Computed values

Task: estimate the PBEsol result for ScAsTe (P4/nmm).
Answer: lowest optical phonon frequency at Γ (imaginary shown as negative) 71.99 cm⁻¹

Q: What does PBEsol give for TiRhAg (C2/c, No. 15)?
A: The lowest optical phonon frequency at Γ (imaginary shown as negative) is 74.71 cm⁻¹.